DFT results

Pa-3 PdSb2(100)/Fm-3m TaN(100) interface by r2SCAN+rVV10 => ideal work of separation 1.21 J/m², shortest nearest-neighbor distance across the interface 2.86 Å, CPD 1.43 eV
Pm-3m VTc(110)/Im-3m W(110) interface by r2SCAN+rVV10 => ideal work of separation 5.99 J/m², shortest nearest-neighbor distance across the interface 2.50 Å, CPD -0.199 eV
R-3 BaSnF6(10-10)/Fd-3m Si(100) interface by r2SCAN+rVV10 => ideal work of separation 0.462 J/m², shortest nearest-neighbor distance across the interface 1.78 Å, interface dipole -0.982 eV
cubic spinel zinc indate by r2SCAN meta-GGA => net spin moment 0.0 μ_B/atom